DFT results

| formula | system | method | remark | base-10 log of the elementary-step rate constant, in s⁻¹, from the adsorbed initial state at 300 °C |
|---|---|---|---|---|
| α-cristobalite SiO2(101) with 4.9 single silanols per nm² | reaction O-Ti(OEt)3* + H2O → O-Ti(OH)(OEt)2* + EtOH (co-reactant's ligand exchange; following O-H* + Ti(OEt)4 → O-Ti(OEt)3* + EtOH; the grafted Ti is bonded to one O of the surface), 1.63 nm² cell | transition-state theory on RPBE//r2SCAN+rVV10 | r2SCAN+rVV10 missed its lab check on barriers | 9.0 |